Computed values

Crystal, Space group, Case, Functional, Remark, Result
silicon, Fd-3m, "interstitial iron atom at a 90° Shockley partial dislocation, Burgers vector 1/6⟨112⟩, line along ⟨110⟩, glide plane (111), core structure: glide set, with the double-period reconstruction, one defect per 15.4 Å of line", HSE06 on r2SCAN geometries, not checked against measurements, "ground-state charge of the core-segregated defect with EF at the middle of the band gap 1 e; equilibrium charge state q in the bulk for EF = E_VBM + Eg/2 1 e; ε(+1/0) − E_VBM,bulk at the core 0.73 eV; +1/0 charge-state transition energy in the bulk crystal, away from the dislocation, referenced to the bulk valence band edge 0.75 eV"
pair of neutral Nb and Lu atoms in vacuum, -, "lowest electronic state found, relative to the separate atoms", scalar-relativistic Hartree-Fock, not checked against measurements, interaction energy ΔE_int at 0.35 Å 9790.1 eV; interaction energy ΔE_int at 0.4 Å 6708.3 eV; interaction energy ΔE_int at 0.45 Å 4717.0 eV; interaction energy ΔE_int at 0.5 Å 3335.3 eV; interaction energy ΔE_int at 0.6 Å 1733.5 eV; interaction energy ΔE_int at 0.7 Å 979.6 eV
low-density amorphous InGaZnO4 (5.24 g/cm³), -, "O atom (bonded to 2 In and 1 Zn at 1.93 to 2.15 Å), defect-free, quenched sample 3", r2SCAN with semicore states, such values missed their lab check; a learned potential made the glass, electric quadrupole coupling constant C_Q of the O-17 nucleus 4.56 MHz
amorphous SiO2 with 2.1 OSiMe3 and 2.1 OH per nm², -, "band of the umbrella of CH3 bonded to Si (9 modes per cell), 1.5 nm² cell", PBEsol, "not checked against measurements; one small patch, and a learned potential made the glass", "infrared intensity I⊥ (per cell, field perpendicular to the surface plane) 62 km/mol"